Computed values

We ran GGA-PBE on the (001) surface plane of high-temperature clinoenstatite (MgSiO<sub>3</sub>) (film 7.4 angstroms in thickness) and found that its mean distance to the nearest neighbour is 1.696 Å, its distance between the film's outermost nuclei is 6.169 Å and its shortest distance between two atoms is 1.543 Å.
We ran PBE+D3(BJ) on a nanosheet of tetragonal Bi<sub>2</sub>Pd (N = 4 layers) and found that its cleavage energy is 1.06 J/m2.
We ran PBE+D3(BJ) on Bi substituting for Ta in TaWS2Se2 (P-6m2) (11.1% Bi) and found that its lattice constant a is 3.293 Å, its lattice constant c is 12.49 Å, its mean distance from the doped site to its 6 nearest neighbours is 2.787 Å and its change in volume per atom is 1.254 %.
When TiCrC<sub>2</sub> (R-3m) is calculated with PET-OMat-S (machine-learned potential), the volume is 9.3 Å³/atom.
We ran PET-MAD-S 1.6 (machine-learned potential) on HfZr<sub>2</sub>N<sub>3</sub> (I4/mmm) and found that its shear modulus (Hill average) is 134.3 GPa, its Young's modulus (Hill average) is 333.0 GPa, its elastic constant C11 is 382.5 GPa, its elastic constant C12 is 183.6 GPa, its elastic constant C13 is 78.89 GPa and its elastic constant C33 is 473.2 GPa.
When SnSi<sub>7</sub> (P3m1) is calculated with DFT-LDA, the density of states within about 0.4 eV of the Fermi level is 0.096 states/eV per atom.
We ran HSE06@PBE on Ag<sub>2</sub>GaAlS<sub>4</sub> (I-4) and found that its computed widest gap near the Fermi level is 2.627 eV and its computed gap between filled and empty levels is 2.627 eV.
When Sb substituting for S in cinnabar (HgS) (P3221) (1 in 12) is calculated with SevenNet-0 (machine-learned potential), the substitution energy is 0.44 eV.